Simulation summary

ML WSe<sub>2</sub> on a TiSe<sub>2</sub> electrode
functional: r²SCAN+rVV10 with HSE06 band edges
remark: this method failed a lab check: a barrier's change between two contacts, against spectra
barrier height Φ<sub>Bn</sub>: 1.783 eV
barrier height Φ<sub>Bp</sub>: -0.034 eV

MgCu<sub>2</sub>(100) [Fd-3m]/Co<sub>2</sub>Si(001) [Pnma] interface
functional: r²SCAN+rVV10
work per unit area to separate the interface into two free surfaces: 3.11 J m⁻²
shortest film–substrate distance: 2.29 Å
contact potential difference Φ(MgCu<sub>2</sub>) − Φ(Co<sub>2</sub>Si): -0.49 eV

P-31m Ta2N(10-10) on R-3m NaN3(01-12)
functional: r²SCAN+rVV10
remark: this method failed a lab check: work of separation
work per unit area to separate the interface into two free surfaces: 2.05 J m⁻²

Fe(110) on K-ended KMgF3(001) (cubic perovskite structure)
functional: r²SCAN+rVV10 with HSE06 band edges
barrier height Φ<sub>Bn</sub>: 4.25 eV